compound & space group & system & theory & remark & isotropic ³¹P hyperfine coupling constant [MHz] & dipolar ³¹P hyperfine coupling T (A∥ = A$_{iso}$ + 2T) [MHz] \\
\hline
zinc-blende indium monophosphide & No. 216 & gold-for-indium substitution, charge +1, spin 3/2, about Td symmetry, nucleus: P with 4 In at 2.56 to 2.57 Å, 6.42 Å from the atom with the most spin, mean of 12 alike & DD-PBE0 on HSE06 geometries & the ground state is unsure; the isotropic part lacks core polarization & 6.35 & 4.55 \\
zinc-blende gallium monophosphide & - & silicon–silicon complex (Si$_{\mathrm{Ga}}$–Si$_{\mathrm{Ga}}$), charge +1, spin 1/2, about C2v symmetry, nucleus: P with 2 Si at 2.30 to 2.31 Å and 2 Ga at 2.42 Å, 2.3 Å from the atom with the most spin & HSE06 & the isotropic part lacks core polarization & 749 & -21.8 \\